First-principles data

Crystal & Symmetry & System & Theory & Result & expt. \\
\hline
NaTaOH3 & P-1 & - & GGA-PBE & calculated density 5.240 g/cm³; nearest-neighbor distance averaged over all atoms 1.953 Å; cell length a 4.865 Å; lattice parameter b 5.117 Å; lattice constant c 5.854 Å; ⟨d⟩ from the Ta site to its 6 NNs 1.918 Å & - \\
thallium gallium disulfide (TlGaS2) & I4/mcm, No. 140 & - & r2SCAN meta-GGA & calculated density 5.852 g/cm³; nearest-neighbor distance averaged over all atoms 2.509 Å; cell length a 7.858 Å; lattice constant c 6.216 Å; ⟨d⟩ from the S site to its 2 NNs 2.309 Å & TlGaS2 (C2/c): density 5.72 g/cm³ (single crystal, 293 K) \\
PbCaNb2O6 & P4/mmm, No. 123 & - & GGA-PBEsol & calculated density 6.825 g/cm³; nearest-neighbor distance averaged over all atoms 2.156 Å; cell length a 4.002 Å; lattice constant c 8.038 Å; ⟨d⟩ from the Pb site to its 12 NNs 2.881 Å & - \\
rubidium hexafluorosilicate (Rb2SiF6) & Fm-3m, No. 225 & - & GGA-PBEsol & calculated density 3.509 g/cm³; nearest-neighbor distance averaged over all atoms 1.996 Å; cell length a 8.399 Å; ⟨d⟩ from the Rb site to its 12 NNs 2.995 Å & density 3.332 g/cm³ (293 K), a = 8.45 Å (K2PtCl6 type) \\
CdPd & Pm-3m, No. 221 & - & GGA-PBE & calculated density 10.30 g/cm³; nearest-neighbor distance averaged over all atoms 2.840 Å; cell length a 3.279 Å; ⟨d⟩ from the Cd site to its 8 NNs 2.840 Å & - \\
cobalt aluminide (CoAl) & P-6m2, No. 187 & - & GGA-PBE & calculated density 5.801 g/cm³; nearest-neighbor distance averaged over all atoms 2.469 Å; cell length a 2.735 Å; lattice constant c 3.796 Å; ⟨d⟩ from the Co site to its 12 NNs 2.602 Å & CoAl (Pm-3m): density 6.04 g/cm³ \\
scandium nitride (ScN) & Fm-3m, No. 225 & - & DFT-LDA & calculated density 4.530 g/cm³; nearest-neighbor distance averaged over all atoms 2.211 Å; cell length a 4.422 Å; ⟨d⟩ from the Sc site to its 6 NNs 2.211 Å & density 4.21 g/cm³ (cubic, theoretical density), a = 4.505 Å (NaCl type) \\
TiPt2Al3 & P-3m1, No. 164 & - & GGA-PBE & calculated density 9.101 g/cm³; nearest-neighbor distance averaged over all atoms 2.683 Å; cell length a 2.924 Å; lattice constant c 12.79 Å; ⟨d⟩ from the Pt site to its 12 NNs 2.788 Å & - \\
In4PAsSb2 & P1 & - & GGA-PBE & calculated density 5.234 g/cm³; nearest-neighbor distance averaged over all atoms 2.683 Å; cell length a 7.778 Å; lattice parameter b 8.987 Å; lattice constant c 8.993 Å; ⟨d⟩ from the In site to its 4 NNs 2.755 Å & - \\
SiC7 & P-43m, No. 215 & - & GGA-PBEsol & calculated density 3.412 g/cm³; nearest-neighbor distance averaged over all atoms 1.626 Å; cell length a 3.793 Å; ⟨d⟩ from the C site to its 4 NNs 1.629 Å & - \\
MgSnP2 & R3m, No. 160 & - & r2SCAN meta-GGA & calculated density 3.397 g/cm³; nearest-neighbor distance averaged over all atoms 2.483 Å; cell length a 4.134 Å; lattice constant c 20.31 Å; ⟨d⟩ from the P site to its 4 NNs 2.540 Å & - \\
cinnabar mercury telluride & P3121, No. 152 & - & GGA-PBEsol & calculated density 9.096 g/cm³; nearest-neighbor distance averaged over all atoms 2.743 Å; cell length a 4.518 Å; ⟨d⟩ from the Hg site to its 4 NNs 2.918 Å & HgTe (F-43m): density 8.2 g/cm³ (300 K) \\
SiHfSe4 & Cmmm, No. 65 & - & GGA-PBE & calculated density 6.063 g/cm³; nearest-neighbor distance averaged over all atoms 2.529 Å; cell length a 8.675 Å; lattice parameter b 8.921 Å; lattice constant c 3.698 Å; ⟨d⟩ from the Si site to its 6 NNs 2.506 Å & - \\
ZrGe2 & Fddd & - & GGA-PBEsol & calculated density 7.444 g/cm³; nearest-neighbor distance averaged over all atoms 2.720 Å; cell length a 5.219 Å; lattice parameter b 8.869 Å; lattice constant c 9.118 Å; ⟨d⟩ from the Zr site to its 10 NNs 2.886 Å & - \\
WC-type hafnium nitride & - & at 5 GPa & GGA-PBEsol & calculated density 13.99 g/cm³; nearest-neighbor distance averaged over all atoms 2.263 Å; shortest interatomic distance involving Hf 2.263 Å & HfN (cubic, Fm-3m) at ambient pressure: density 13.8 g/cm³ (298 K) \\
TaTiS2Se2 & P3m1, No. 156 & - & PBE+D3(BJ) & calculated density 6.246 g/cm³; nearest-neighbor distance averaged over all atoms 2.489 Å; cell length a 3.367 Å; lattice constant c 12.21 Å; ⟨d⟩ from the Ti site to its 6 NNs 2.494 Å & - \\